Calculated properties

| formula | symmetry | case | theory | remark | highest zone-center phonon [cm-1] |
|---|---|---|---|---|---|
| tetragonal La2Cu4P3 | I-4m2 | - | HSE06 | without LO-TO splitting | 362 |
| MnCoF6 | R-3 | - | CHGNet 0.3.0 (machine-learned potential) | without LO-TO splitting | 473 |
| β-Mn2V2O7 | - | - | r2SCAN | without LO-TO splitting | 823 |
| Nb3C4 | Immm | - | PBEsol | without LO-TO splitting | 1355 |
| rhombohedral COTe | R3m | - | PBEsol+D3 | without LO-TO splitting | 1940 |
| tetragonal Zr5FeZn4 | P4/mmm | - | r2SCAN | without LO-TO splitting | 215 |
| tetragonal Ca2ZrO4 | I4/mmm | - | vdW-DF | without LO-TO splitting | 615 |
| hexagonal CuBiO2 | P6_3/mmc | - | MACE-MPA-0 (machine-learned potential) | without LO-TO splitting | 604 |
| cubic Ta7Co | Im-3m | - | PET-OMat-S (machine-learned potential) | without LO-TO splitting | 179 |
| orthorhombic In3GaTe4 | Pmmm | - | PET-OMAD-S (machine-learned potential) | without LO-TO splitting | 124 |
| orthorhombic CoVO4 | Cmmm | - | PET-OMat-S (machine-learned potential) | without LO-TO splitting | 689 |
| monoclinic C8H8Br4 | P2_1/c | at 2 GPa | r2SCAN+D3(BJ) | without LO-TO splitting | 3135 |